First-principles data

compound  symmetry  system  theory  electron effective mass m* [m₀]
Ag2CdSiS3Te  Cm  -  PBEsol  0.15
SrCaMgP2  Cmc21  -  r2SCAN  0.37
Br6GePbSn  P312  -  LDA  0.33
Na4In3RhSe8  R-3m  -  TPSS  0.40
AgCu3Ge2S6  P1  -  r2SCAN  0.12
AlIrMgZr  F-43m  -  HSEsol  1.12
Mg2SeI2  P-3m1  -  r2SCAN  0.39
ordered Si0.25Ge0.75SSe  P1  -  N12  1.18
AgAuLiO4P  I-4  -  r2SCAN  0.51
ScIn2AlGaN5  Cm  -  optB86b-vdW  0.23
ordered In0.1Ga0.1Al0.8As0.4Sb0.6  Pm  -  mTASK  0.15
PoHgSe2  C2/m  sheet, 2 layers  MGGAC  0.41